Task: estimate the DFT-HSE06 result for CuAlSSe in I2_12_12_1, no. 24 (+1% biaxial strain in the (010) plane).
Answer: largest Cu–ligand distance in the first coordination shell 2.458 Å